Relaxed structures from a DFT study of N on As's site at the Ga core of the 90° Shockley partial in GaAs (F-43m)

They can include metastable forms and reference structures, such as a clean host or a free molecule. Learned potentials proposed many of the starting structures, and made any amorphous part.

The defect in the dipole's cell (As287Ga288N, charge +1, net moment 1 μB), relaxed in r2SCAN:
576
Lattice="19.6274 -19.6999 0.0151 21.968 19.6999 -0.0305 0 0 16.0337" pbc="T T T"
As 20.439 -16.823 0.012
Ga 22.73 -15.994 0.013
As 15.682 -13.53 0.011
As 22.625 -13.538 0.009
Ga 18.003 -12.705 0.012
As 10.979 -10.254 0.021
As 17.968 -10.243 0.006
Ga 20.29 -9.431 0.005
As 20.324 -6.972 0.002
As 27.202 -6.989 -0.001
Ga 22.642 -6.151 0
Ga 29.508 -6.208 0.018
Ga 8.593 -6.122 0.017
As 8.502 -3.665 0.019
As 22.761 -3.691 -0.005
As 29.564 -3.749 0.011
Ga 3.808 -2.872 0.016
Ga 1.112 0.417 0.023
As 35.448 2.827 0.004
As 21.11 2.865 -0.007
N 14.318 3.047 0.014
Ga 16.23 3.627 0.008
Ga 23.446 3.706 -0.009
Ga 37.761 3.711 -0.011
As 16.64 6.088 0.01
As 30.596 6.103 0.03
As 23.569 6.159 -0.004
Ga 18.946 6.93 -0.001
Ga 25.901 6.972 0.001
Ga 32.935 6.956 -0.001
As 12.136 9.417 -0.011
As 18.995 9.394 0.003
As 25.94 9.433 -0.002
Ga 14.432 10.21 0.026
Ga 21.295 10.239 -0.006
Ga 28.267 10.256 0.01
As 21.271 12.701 -0.009
As 28.244 12.721 -0.006
Ga 16.691 13.465 -0.009
Ga 23.575 13.532 -0.012
As 23.471 15.991 -0.021
Ga 18.853 16.8 -0.02
As 3.455 -0.419 0.081
Ga 7.942 0.402 0.07
Ga 30.578 3.617 0.084
As 14.406 12.647 0.068
Ga 31.874 -3.018 0.215
Ga 13.925 1.018 0.223
As 32.431 -0.628 0.725
Ga 11.682 0.707 1.258
As 34.726 -0.617 1.742
Ga 13.361 3.739 1.679
As 12.245 -3.567 1.844
Ga 12.178 -6.052 1.941
Ga 14.669 -2.74 1.935
As 28.786 -0.479 1.946
Ga 24.32 0.424 1.929
As 17.596 2.867 1.942
As 11.041 3.005 1.855
Ga 8.702 7.016 1.94
As 16.989 -16.815 2.014
Ga 19.294 -15.982 2.018
As 19.173 -13.529 2.014
As 26.049 -13.506 1.991
Ga 14.472 -12.744 2.016
Ga 21.479 -12.712 2.012
As 14.466 -10.26 2.008
As 21.44 -10.257 2.007
As 28.307 -10.255 1.989
Ga 30.618 -9.512 2.004
Ga 9.814 -9.392 2.029
Ga 16.8 -9.426 2.013
Ga 23.742 -9.432 2.008
As 30.608 -7.086 2.01
As 16.839 -6.954 2.012
As 23.769 -6.98 2.004
As 9.829 -6.899 2.014
Ga 26.074 -6.175 2.001
Ga 19.179 -6.149 2.008
As 5.024 -3.674 2.027
As 19.306 -3.69 2.01
As 26.164 -3.718 1.996
Ga 35.108 -3.037 2.008
Ga 21.643 -2.859 1.998
Ga 28.47 -2.938 2.012
As 21.967 -0.411 1.978
As 15.184 -0.305 1.961
Ga 17.49 0.414 2.021
Ga 39.283 0.432 1.976
As 4.247 2.871 2.003
As 24.614 2.871 1.983
Ga 34.155 3.573 2.009
Ga 19.929 3.698 1.959
Ga 26.993 3.667 1.997
Ga 6.499 3.755 1.965
As 20.104 6.145 1.999
As 27.079 6.136 1.999
As 34.1 6.074 1.995
As 13.309 6.174 1.95
Ga 29.429 6.941 2.04
Ga 15.578 6.999 1.996
Ga 22.417 6.98 1.997
As 15.583 9.427 2.024
As 22.461 9.438 1.999
As 29.459 9.429 2.014
Ga 17.872 10.24 2.005
Ga 24.777 10.266 1.999
As 17.834 12.687 2.005
As 24.757 12.727 1.995
Ga 20.118 13.523 1.996
Ga 27.076 13.564 2.001
As 20.009 15.977 1.984
Ga 22.289 16.816 1.982
As 21.974 19.275 1.993
Ga 32.892 -6.303 2.116
Ga 7.344 -2.8 2.063
Ga 4.655 0.423 2.067
As 31.703 2.771 2.137
As 32.855 -3.873 2.24
As 7.041 -0.345 2.202
Ga 31.03 0.395 2.451
As 11.792 -0.337 3.578
Ga 11.194 -2.729 3.89
As 38.081 -0.429 3.917
Ga 27.641 0.4 3.903
Ga 35.696 0.415 3.881
As 14.279 2.888 3.857
Ga 9.9 3.831 3.899
As 9.851 6.249 3.938
As 20.45 -16.821 4.023
Ga 22.742 -15.993 4.025
As 15.678 -13.541 4.016
As 22.624 -13.543 4.017
Ga 18.001 -12.713 4.016
Ga 24.914 -12.719 4.009
As 10.98 -10.262 4.025
As 17.971 -10.252 4.012
As 24.867 -10.274 4.01
Ga 27.162 -9.479 3.999
Ga 13.304 -9.388 4.003
Ga 20.292 -9.438 4.012
As 20.327 -6.981 4.008
As 27.159 -7.046 4.006
As 13.325 -6.896 3.977
Ga 29.47 -6.34 4.014
Ga 22.641 -6.154 4.007
Ga 15.673 -6.082 4.002
Ga 8.675 -6.005 4.023
As 29.46 -3.925 4.002
As 36.239 -3.77 4.031
As 22.758 -3.698 4.002
As 15.763 -3.601 3.994
As 8.707 -3.493 4.024
Ga 3.792 -2.878 4.022
Ga 25.073 -2.877 3.998
Ga 18.157 -2.846 4.007
As 3.474 -0.419 4.035
As 25.34 -0.424 3.971
Ga 1.146 0.424 4.006
Ga 14.085 0.428 3.996
Ga 20.864 0.425 4.011
As 28.137 2.825 4.024
As 21.09 2.877 3.971
As 35.418 2.858 3.998
As 7.619 2.996 3.974
Ga 16.569 3.681 3.99
Ga 23.44 3.701 3.979
Ga 37.759 3.701 3.981
As 16.675 6.138 4.002
As 23.578 6.161 3.996
Ga 32.937 6.944 4.008
Ga 12.16 6.964 3.965
Ga 18.97 6.962 4.004
Ga 25.913 6.984 3.999
As 12.145 9.403 3.99
As 19.009 9.413 4.006
As 25.963 9.455 3.999
Ga 14.44 10.191 4.036
Ga 21.306 10.25 4.005
Ga 28.296 10.298 4.008
As 21.273 12.706 4
As 28.307 12.784 3.998
Ga 16.69 13.478 4.018
Ga 23.575 13.533 3.997
As 23.462 15.988 3.989
Ga 18.854 16.817 3.981
As 18.52 -0.407 4.056
Ga 30.562 3.61 4.132
As 30.591 6.097 4.072
As 14.424 12.619 4.078
Ga 31.668 -3.046 4.244
Ga 8.076 0.601 4.279
As 31.15 -0.642 4.771
Ga 10.337 0.623 5.264
As 28.847 -0.628 5.763
As 34.778 -0.482 5.927
Ga 39.257 0.422 5.931
As 10.946 2.932 5.893
Ga 13.222 3.732 5.899
As 16.969 -16.822 6.019
Ga 19.284 -15.992 6.026
As 19.165 -13.535 6.025
As 26.057 -13.504 6.025
Ga 14.508 -12.701 6.019
Ga 21.475 -12.721 6.023
As 21.433 -10.265 6.02
As 28.316 -10.259 6.003
As 14.483 -10.231 6.005
Ga 30.626 -9.511 6.017
Ga 9.814 -9.396 6.028
Ga 16.812 -9.41 6.01
Ga 23.736 -9.444 6.014
As 30.612 -7.076 6.033
As 23.756 -6.994 6.014
As 9.828 -6.902 6.025
As 16.845 -6.944 5.997
Ga 26.062 -6.206 6.013
Ga 12.173 -6.053 5.997
Ga 19.184 -6.148 6.009
As 26.126 -3.759 6.012
As 5.011 -3.696 6.016
As 19.308 -3.693 6.002
As 12.228 -3.56 5.985
Ga 28.427 -3.035 5.989
Ga 21.646 -2.861 6.004
Ga 35.08 -2.947 6.018
Ga 7.322 -2.819 6.011
Ga 14.636 -2.79 6.041
As 21.974 -0.413 6.01
Ga 24.294 0.439 5.994
As 4.264 2.882 6.014
As 17.676 2.868 6.004
As 24.587 2.885 5.996
Ga 19.997 3.692 5.999
Ga 26.953 3.696 5.995
Ga 34.232 3.69 6.039
Ga 6.531 3.759 6.005
As 20.114 6.149 6.007
As 13.264 6.167 5.983
As 27.065 6.158 6.011
As 34.152 6.153 6.011
Ga 8.717 7.007 5.965
Ga 15.562 6.961 6.008
Ga 22.427 6.978 6.003
Ga 29.412 6.97 6.047
As 15.577 9.401 6.037
As 22.467 9.435 6.006
As 29.452 9.449 6.021
Ga 17.87 10.222 6.01
Ga 24.782 10.258 6.004
As 17.842 12.667 6.01
As 24.755 12.718 5.999
Ga 20.119 13.53 6.002
Ga 27.072 13.548 5.997
As 20.01 15.988 5.99
Ga 22.293 16.827 5.992
As 21.986 19.287 5.97
Ga 32.902 -6.295 6.092
As 6.807 -0.4 6.121
As 14.944 -0.337 6.144
Ga 4.508 0.424 6.073
Ga 17.344 0.427 6.053
As 32.868 -3.861 6.172
As 31.902 2.823 6.153
Ga 32.549 0.44 6.46
As 10.316 -0.375 7.628
Ga 10.847 -2.79 7.915
As 25.495 -0.419 7.936
Ga 27.889 0.416 7.897
Ga 35.932 0.39 7.883
Ga 9.889 3.782 7.921
As 20.456 -16.82 8.03
Ga 22.753 -15.992 8.034
As 15.681 -13.528 8.027
As 22.634 -13.537 8.027
Ga 18.001 -12.699 8.029
Ga 24.918 -12.683 8.02
As 10.977 -10.253 8.037
As 17.964 -10.235 8.024
As 24.887 -10.24 8.018
Ga 13.31 -9.415 8.012
Ga 20.288 -9.43 8.022
Ga 27.192 -9.443 8.011
As 20.32 -6.971 8.02
As 27.206 -6.996 8.018
As 13.35 -6.939 7.985
Ga 29.515 -6.226 8.036
Ga 8.605 -6.113 8.031
Ga 15.698 -6.135 8.013
Ga 22.639 -6.15 8.018
As 29.567 -3.763 8.029
As 36.23 -3.796 8.005
As 15.821 -3.676 8.008
As 22.757 -3.688 8.015
As 8.522 -3.648 8.032
Ga 3.819 -2.864 8.033
Ga 18.185 -2.87 8.013
Ga 25.078 -2.862 8.008
As 18.521 -0.425 8.009
As 38.231 -0.436 7.967
Ga 1.12 0.421 8.041
Ga 20.847 0.425 7.998
As 35.447 2.826 8.021
As 7.648 2.894 8.008
As 21.122 2.873 8.01
As 28.162 2.857 7.982
As 14.302 3.026 8.006
Ga 16.618 3.739 8.009
Ga 23.456 3.709 8.008
Ga 37.761 3.713 8.006
As 30.593 6.104 8.046
As 9.851 6.208 7.966
As 16.696 6.177 8.02
As 23.572 6.164 8.013
Ga 12.147 6.974 7.994
Ga 18.994 6.985 8.013
Ga 25.904 6.977 8.018
Ga 32.933 6.956 8.016
As 12.142 9.401 8.006
As 19.019 9.433 8.019
As 25.946 9.439 8.015
Ga 14.435 10.202 8.043
Ga 21.317 10.263 8.01
Ga 28.273 10.263 8.027
As 21.282 12.719 8.007
As 28.253 12.731 8.011
Ga 16.69 13.463 8.007
Ga 23.586 13.544 8.005
As 23.481 16 7.996
Ga 18.852 16.799 7.997
As 3.469 -0.412 8.101
Ga 7.973 0.434 8.095
Ga 30.572 3.618 8.101
As 14.407 12.64 8.085
Ga 31.874 -3.022 8.233
Ga 13.952 0.635 8.201
As 32.43 -0.63 8.742
Ga 11.567 0.62 9.467
As 34.725 -0.62 9.759
As 12.233 -3.585 9.877
Ga 24.316 0.428 9.948
As 10.97 2.952 9.937
As 16.991 -16.814 10.028
Ga 19.297 -15.981 10.032
As 19.174 -13.527 10.028
As 26.058 -13.505 10.014
Ga 14.471 -12.742 10.032
Ga 21.481 -12.712 10.028
As 14.464 -10.257 10.025
As 21.441 -10.258 10.022
As 28.316 -10.268 10.013
Ga 30.631 -9.538 10.035
Ga 9.811 -9.396 10.046
Ga 16.797 -9.42 10.033
Ga 23.744 -9.434 10.022
As 30.615 -7.105 10.032
As 23.77 -6.981 10.018
As 9.824 -6.903 10.034
As 16.832 -6.946 10.04
Ga 26.075 -6.175 10.015
Ga 12.173 -6.069 9.962
Ga 19.174 -6.149 10.027
As 5.035 -3.666 10.044
As 19.297 -3.688 10.032
As 26.165 -3.719 10.01
Ga 35.107 -3.04 10.025
Ga 21.637 -2.856 10.017
Ga 28.471 -2.941 10.025
Ga 14.659 -2.827 9.994
As 28.787 -0.481 9.96
As 21.959 -0.407 9.999
Ga 17.468 0.429 10.017
Ga 39.28 0.432 9.989
As 4.272 2.876 10.029
As 17.688 2.875 10.017
As 24.603 2.875 10.012
Ga 34.153 3.574 10.024
Ga 19.999 3.702 10.018
Ga 26.985 3.668 10.018
Ga 6.529 3.76 10.007
As 27.076 6.137 10.018
As 34.099 6.075 10.011
As 13.274 6.235 10.029
As 20.115 6.155 10.019
Ga 8.717 7.001 9.975
Ga 15.58 6.982 10.034
Ga 22.425 6.988 10.018
As 15.582 9.416 10.044
As 22.468 9.445 10.017
As 29.456 9.428 10.032
Ga 17.871 10.239 10.025
Ga 24.784 10.271 10.018
As 17.833 12.686 10.023
As 24.764 12.734 10.012
Ga 20.118 13.523 10.013
Ga 27.083 13.571 10.018
As 20.009 15.977 10.001
Ga 22.29 16.817 9.998
As 21.97 19.275 10.004
Ga 32.894 -6.31 10.133
Ga 7.357 -2.791 10.079
As 15.146 -0.398 10.066
Ga 4.676 0.428 10.085
Ga 13.217 3.825 10.064
Ga 29.427 6.94 10.058
As 7.075 -0.333 10.225
As 31.701 2.771 10.152
As 32.856 -3.878 10.257
Ga 31.03 0.395 10.467
As 11.802 -0.39 11.726
Ga 11.176 -2.782 11.939
As 38.081 -0.43 11.931
Ga 27.642 0.4 11.916
Ga 35.696 0.415 11.896
As 20.45 -16.822 12.035
Ga 22.742 -15.994 12.042
As 15.677 -13.541 12.031
As 22.624 -13.544 12.033
Ga 18 -12.714 12.031
Ga 24.913 -12.72 12.03
As 10.979 -10.263 12.043
As 17.97 -10.253 12.028
As 24.867 -10.275 12.025
Ga 27.162 -9.478 12.014
Ga 13.303 -9.389 12.023
Ga 20.291 -9.439 12.027
As 20.327 -6.981 12.024
As 27.16 -7.046 12.02
As 13.322 -6.898 12.003
Ga 29.47 -6.341 12.026
Ga 22.641 -6.155 12.02
Ga 15.67 -6.083 12.044
Ga 8.67 -6.014 12.046
As 29.461 -3.925 12.015
As 36.239 -3.772 12.049
As 22.759 -3.699 12.015
Ga 3.791 -2.877 12.037
Ga 25.073 -2.877 12.011
Ga 18.149 -2.844 12.031
As 3.467 -0.42 12.038
As 25.341 -0.424 11.985
Ga 1.142 0.423 12.013
Ga 20.842 0.426 12.026
As 28.136 2.825 12.04
As 21.083 2.877 12.047
As 35.418 2.858 12.011
As 7.628 3.003 12.038
Ga 16.567 3.68 12.025
Ga 23.436 3.7 12.024
Ga 37.759 3.701 11.994
Ga 9.925 3.8 12.019
As 16.671 6.136 12.04
As 9.859 6.225 11.981
As 23.575 6.16 12.019
Ga 32.937 6.943 12.025
Ga 18.967 6.961 12.023
Ga 25.911 6.982 12.02
As 12.145 9.398 12.049
As 19.008 9.412 12.024
As 25.961 9.453 12.019
Ga 21.305 10.249 12.021
Ga 28.294 10.295 12.028
As 21.272 12.705 12.017
As 28.303 12.78 12.017
Ga 16.689 13.476 12.037
Ga 23.574 13.532 12.013
As 23.461 15.987 12.004
Ga 18.854 16.816 11.997
As 15.755 -3.6 12.066
As 8.695 -3.504 12.051
As 18.485 -0.401 12.07
Ga 14.085 0.437 12.09
As 14.271 2.895 12.103
Ga 30.562 3.609 12.148
As 30.59 6.096 12.089
Ga 12.16 6.957 12.064
Ga 14.44 10.186 12.058
As 14.423 12.615 12.097
Ga 31.669 -3.046 12.259
Ga 8.095 0.611 12.325
As 31.151 -0.641 12.786
Ga 10.328 0.605 13.382
As 28.847 -0.627 13.776
As 34.78 -0.48 13.944
Ga 39.257 0.421 13.945
As 16.965 -16.823 14.033
Ga 19.279 -15.994 14.038
As 19.163 -13.537 14.039
As 26.048 -13.503 14.047
Ga 14.509 -12.702 14.036
Ga 21.471 -12.722 14.038
As 21.432 -10.266 14.034
As 28.309 -10.254 14.019
As 14.484 -10.234 14.023
Ga 30.614 -9.489 14.046
Ga 9.814 -9.398 14.047
Ga 16.814 -9.416 14.03
Ga 23.734 -9.443 14.027
As 16.851 -6.952 14.024
As 23.755 -6.994 14.028
As 9.828 -6.905 14.047
Ga 26.06 -6.205 14.026
Ga 12.174 -6.055 14.027
Ga 19.187 -6.148 14.025
As 26.126 -3.758 14.025
As 5 -3.703 14.033
As 19.313 -3.692 14.017
As 12.225 -3.563 14.033
Ga 28.426 -3.033 14.001
Ga 21.65 -2.864 14.019
Ga 35.081 -2.945 14.034
Ga 7.306 -2.817 14.037
As 21.969 -0.417 14.019
Ga 24.291 0.435 14.006
As 4.244 2.876 14.034
As 11.043 2.902 14
As 24.595 2.88 14.023
Ga 26.959 3.694 14.016
Ga 6.505 3.758 14.045
As 20.097 6.14 14.029
As 27.067 6.155 14.029
As 34.153 6.152 14.028
Ga 8.708 7.011 13.99
Ga 22.415 6.969 14.024
As 22.457 9.427 14.024
As 29.452 9.446 14.039
Ga 17.867 10.215 14.031
Ga 24.774 10.251 14.023
As 17.84 12.662 14.029
As 24.748 12.711 14.016
Ga 20.117 13.526 14.02
Ga 27.064 13.542 14.016
As 20.009 15.985 14.006
Ga 22.291 16.824 14.007
As 21.985 19.285 13.982
As 30.607 -7.059 14.053
Ga 32.901 -6.292 14.108
Ga 14.617 -2.723 14.11
As 6.775 -0.403 14.126
Ga 4.489 0.414 14.081
Ga 17.322 0.431 14.079
As 17.567 2.875 14.091
Ga 19.92 3.69 14.062
Ga 34.234 3.689 14.055
As 13.286 6.088 14.071
Ga 15.551 6.961 14.055
Ga 29.413 6.969 14.065
As 15.574 9.399 14.059
As 32.869 -3.858 14.188
As 31.905 2.823 14.168
As 14.928 -0.241 14.253
Ga 13.39 3.618 14.326
Ga 32.551 0.441 14.475
As 10.241 -0.393 15.674
Ga 10.812 -2.787 15.942
As 25.495 -0.422 15.949
Ga 27.89 0.414 15.912
Ga 35.935 0.39 15.9
Ga 9.865 3.786 15.937
Ga 24.906 -12.678 16.037
As 24.879 -10.235 16.034
Ga 13.313 -9.417 16.031
Ga 27.182 -9.435 16.023
As 13.355 -6.942 16.007
Ga 15.699 -6.128 16.03
As 36.231 -3.794 16.022
As 15.833 -3.665 16.024
Ga 18.196 -2.859 16.027
Ga 25.081 -2.865 16.024
As 18.532 -0.42 16.024
As 38.235 -0.435 15.985
Ga 20.847 0.417 16.01
As 7.636 2.878 16.023
As 28.172 2.854 15.998
As 9.848 6.217 15.979
Ga 12.148 6.994 16.014
